Computed values

Q: What does Meep, on r2SCAN with the gap of HSE06 give for BaLaGaO4 (P212121, no. 19) (gap: HSE06, wavelength: 208, period: 108, width: 32, height: 162)?
A: The ER of the wire-grid polarizer (WGP) at 208 nm is 2.3 dB and the pass-axis transmittance of the wire grid at 208 nm is 82 %.